First-principles data

A neutral Rb vacancy in Rb2PdF3Br (Amm2) (28-atom cell, from the pure elements) was studied in r2SCAN+D3(BJ)-ATM, where its E_f equals 4.86 eV.
A neutral Li interstitial in Mg2CoWO6 (R3) (40-atom cell) was studied in HSE06, where its maximum host-atom displacement Δr_max equals 0.386 angstrom.